Simulation summary

Crystal; Theory; Result
4H-BP drift region 20 µm thick with a doping level of 7 × 10¹⁵ cm⁻³; VASP (mBJ); "V_BD 615 V; electric field at α_n = 10⁴ cm⁻¹ 1.34 MV/cm"
zb-GaN layer (thickness d = 20 µm, doping N = 4 × 10¹⁵ cm⁻³); VASP (PBE); "V_BD 1130 V; maximum field strength at breakdown 1.30 MV/cm; decimal logarithm of the current density due to tunnelling at breakdown -5.40 A/cm²; electric field at α_n = 10⁴ cm⁻¹ 1.81 MV/cm; electron v_d at breakdown 1.26 10⁷ cm/s"
4H-C drift layer (10 µm, 1e16 cm⁻³ doping); PBE bands corrected to HSE06 with PBE electron-phonon scattering, in energy-diffusion and device equations; V_BD 1910 V
1.6 µm layer of doped (1 × 10¹⁵/cm³) GaP; diode avalanche simulation with ionisation coefficients from HSE06-matched PBE bands and PBE phonons; V_BD 73.3 V
1.05 µm layer of doped (1 × 10¹⁵/cm³) GeSi; diode avalanche simulation with ionisation coefficients from HSE06-matched PBE bands and PBE phonons; V_BD 29.8 V